First-principles data

tetragonal BaBiCdF [P4/nmm, no. 129] was studied in AK13 (remark: doubtful), where its mean high-frequency relative permittivity equals 9.121 and its directionally averaged long-wavelength refractive index equals 3.020.
Within PBEsol, monoclinic O₅SSrTa₂ [Cm, no. 8] is found to have a mean high-frequency relative permittivity of 4.708 and a directionally averaged long-wavelength refractive index of 2.170.
tetragonal Cl₅In₂K₃ [I4/mmm, no. 139] was studied in r2SCAN, where its mean high-frequency relative permittivity equals 3.388 and its directionally averaged long-wavelength refractive index equals 1.841.
Within r2SCAN, cubic OsTeTi [F4̄3m, no. 216] (remark: doubtful) is found to have a mean high-frequency relative permittivity of 17.56, a Tr(κL)/3 at 300 K of 20.96 W m⁻¹ K⁻¹, a Tr(κL)/3 at 300 K with zero isotopic mass variance of 21.57 W m⁻¹ K⁻¹ and a directionally averaged long-wavelength refractive index of 4.190.
tetragonal KNaS [P4/nmm, no. 129] was studied in r²SCAN+D3(BJ)-ATM, where its mean high-frequency relative permittivity equals 3.250, its directionally averaged long-wavelength refractive index equals 1.803 and its birefringence n∥ − n⊥ relative to the optic axis equals 0.007.
Within PBEsol, tetragonal strontium trisulfide [P4̄2₁m, no. 113] is found to have a mean high-frequency relative permittivity of 7.124 and a directionally averaged long-wavelength refractive index of 2.669.
Y3Se2SF3 [R32] was studied in HLE16, where its mean high-frequency relative permittivity equals 5.776 and its directionally averaged long-wavelength refractive index equals 2.403.
Within N12, monoclinic CdCsKO₂ [C2/m, no. 12] (remark: doubtful) is found to have a mean high-frequency relative permittivity of 3.762 and a directionally averaged long-wavelength refractive index of 1.940.
Within r²SCAN+D3(BJ), triclinic GaOPSSe₂ [P1, no. 1] is found to have a mean high-frequency relative permittivity of 4.987 and a directionally averaged long-wavelength refractive index of 2.233.
Rb2MgGeTe4 [I-42m] (+1.6% biaxial strain in the (100) plane) was studied in r2SCAN (remark: doubtful), where its mean high-frequency relative permittivity equals 5.574 and its directionally averaged long-wavelength refractive index equals 2.361.
rhombohedral Ag₃AsK₃P [R3m, no. 160] was studied in PBEsol (remark: doubtful), where its mean high-frequency relative permittivity equals 8.303 and its directionally averaged long-wavelength refractive index equals 2.881.
Within PBEsol, monoclinic Bi₂NbO₈Ta [C2, no. 5] is found to have a mean high-frequency relative permittivity of 6.671 and a directionally averaged long-wavelength refractive index of 2.583.